Calculated properties

Within DFT-r2SCAN, Ti6Co2Zn [Immm] is found to have a formation energy of -0.13 eV per atom. Within r2SCAN+U, TlW(PO4)2 [P-1] is found to have a magnetic moment of 0.08 μB per atom. Within DFT-r2SCAN, MnNi5Pt2 [Pbam] is found to have an electrons per atom (filled shells, Mn 3d) of 5.6, a band centre from the Fermi level (filled shells, Mn 3d) of -2.67 eV, an electrons per atom (filled shells, Ni 3d) of 8.8, a band centre from the Fermi level (filled shells, Ni 3d) of -2.06 eV, an electrons per atom (filled shells, Pt 5d) of 9.1 and a band centre from the Fermi level (filled shells, Pt 5d) of -3.82 eV. Ge3SeS2 [P21/m] was studied in r2SCAN+rVV10, where its electrons per atom (filled shells, Ge 4s) equals 1.8, its band centre from the valence band top (filled shells, Ge 4s) equals -7.24 eV, its electrons per atom (filled shells, Ge 4p) equals 2.0, its electrons per atom (filled shells, Se 4p) equals 4.3, its band centre from the valence band top (filled shells, Se 4p) equals -3.48 eV and its electrons per atom (filled shells, S 3p) equals 4.5. C14H18Cl2N2Pd [P-1] was studied in DFT-HSE06, where its calculated least direct gap equals 4.11 eV and its calculated band gap with spin-orbit coupling equals 4.07 eV. Within r2SCAN+rVV10, C8H4Cl2S8 [C2/m] is found to have a mean Bader basin volume (C) of 9.8 Å³, a mean Bader basin volume (H) of 5.2 Å³, a mean Bader basin volume (S) of 21.3 Å³ and a mean Bader basin volume (Cl) of 31.4 Å³. ZnBeTe2 [Pmc21] was studied in r2SCAN+rVV10 shifted to the HSE06 gap, where its refractive index at 589 nm (along a) equals 2.83, its refractive index at 589 nm (along b) equals 2.85 and its refractive index at 589 nm (along c) equals 2.88. Within r2SCAN+U, TiV3O8 [P1] is found to have a hole mass (at 6° from [111]) of 1.8 m_e and a hole mass (at 7° from a) of 2.2 m_e. Within r2SCAN+rVV10, Cs2Ca2NpS6 [C2/m] is found to have a sizes of spin moments (with spin-orbit coupling, Np) of 1.48 μB. Within DFT-r2SCAN, TiTaCu2Si4 [P4mm] is found to have an elastic constant (C11) of 294 GPa, an elastic constant (C12) of 121 GPa, an elastic constant (C13) of 98.7 GPa, an elastic constant (C33) of 243 GPa, an elastic constant (C44) of 133 GPa and an elastic constant (C66) of 146 GPa. Within DFT-r2SCAN, BiRu2O6 [P-31m] is found to have a quadrupole coupling size (Ru) of 32.2 MHz, a highest NQR line (Ru) of 9.65 MHz, a field gradient Vzz (O) of -5.96 ×10²¹ V/m², a field gradient's asymmetry (O) of 0.12, a quadrupole coupling size (O) of 3.69 MHz and a highest NQR line (O) of 1.10 MHz. Pt3In2Sn [Cmcm] was studied in DFT-r2SCAN, where its absorption of a small sphere in water (400 to 700 nm) equals 19 μm²/μm³ and its absorption of a small sphere in water (700 to 1350 nm) equals 6.6 μm²/μm³. SrLaAuTe3 [Pnma] was studied in r2SCAN+rVV10 shifted to the HSE06 gap, where its refractive index at 589 nm (along a) equals 3.53, its refractive index at 589 nm (along b) equals 3.59 and its refractive index at 589 nm (along c) equals 3.57. Within DFT-r2SCAN, Y2Rh5Sb2 [P4/mmm] is found to have a field gradient Vzz (Sb) of 19.0 ×10²¹ V/m², a field gradient's asymmetry (Sb) of 0.00, a quadrupole coupling size (Sb) of 250 MHz and a highest NQR line (Sb) of 74.9 MHz. Pd3CrSe4 [P-43m] was studied in DFT-r2SCAN, where its density equals 5.86 g/cm³. Within DFT-HSE06, CsNiPaS3 [P21/m] is found to have a calculated band gap of 1.07 eV.